First-principles data

Within r²SCAN+rVV10, the Mo₇SeF₄₈(111) surface in No. 229 is found to have a surface energy per unit area of 0.01 J/m2.
Within r2SCAN meta-GGA, Zr₅InPb₃ in No. 193 is found to have a magnetic moment per atom of 0.00 μ_B/atom.